First-principles data

- (010)-oriented orthorhombic gadolinium fluoride surface (Pnma, #62), 10.4 Å film: PBEsol surface formation energy 0.5 J/m2
- VIr3 (P63/mmc), (10-10) surface, 9.4 Å film: vdW-DF-cx (remark: doubtful: it includes the strain energy of another functional's geometry) surface formation energy 3.4 J/m2
- Nb3B2 (P4/mbm), (101) surface, 4.3 Å film: r2SCAN surface formation energy 3.4 J/m2
- (100)-oriented tetragonal Cu$_8$P surface (I4/mmm, #139), 7.6 Å film: SCAN+rVV10 (remark: doubtful: it includes the strain energy of another functional's geometry) surface formation energy 1.7 J/m2